H in Cu containing 2000 ppm Y at 300 °C
functional: PBE with harmonic transition-state theory and trapping
log10 of the permeability in mol/(m s Pa^½): -13.96

H in vacancy-containing Pd (c_vac = 100 ppm, T = 25 °C)
functional: PBE with harmonic transition-state theory and trapping
log10 of the permeability in mol/(m s Pa^½): -8.167

H in Al containing 2500 ppm Sc at 105 °C
functional: PBE with harmonic transition-state theory and trapping
log10 of the permeability in mol/(m s Pa^½): -18.56